Simulation summary

Formula  Symmetry  System  Theory  Remark  γ_surf [J/m²]
Pb3GeSn2  Imm2, #44  (010) slab, 20.9 Å film  PBE+D3(BJ)  doubtful: it includes the strain energy of another functional's geometry  0.6
CoNiGe2  Pmn2_1, #31  (010) slab, 15.8 Å film  PBE  doubtful: it includes the strain energy of another functional's geometry  2.1
tetragonal BaO2  -  (110) slab, 16.0 Å film  PET-MAD-S 1.6+D3(BJ) (machine-learned potential)  -  0.6
LiSbTe2  P-42_1m, #113  (100) slab, 14.6 Å film  rev-vdW-DF2  doubtful: it includes the strain energy of another functional's geometry  0.3